Formula & Case & Theory & Remark & Energy change from the stoichiometric interface (relative to F2 at 0 K, uncorrected) [eV per F added] \\
\hline
short-circuited Mo(110)/Hf₀.₅Zr₀.₅O₂(001)/Mo(110) capacitor with a polar Pca2_1 film & monodomain layer 8 cation planes thick, ordered cation sublattice, abrupt junctions, bcc Mo strained to be commensurate with the layer, P measured from cubic fluorite, F-rich upper interface (1/2 extra per outermost cation), polarized away from it & LDA on r2SCAN+rVV10 geometries & not checked against measurements; includes any change in the interface's reconstruction & -4.19 \\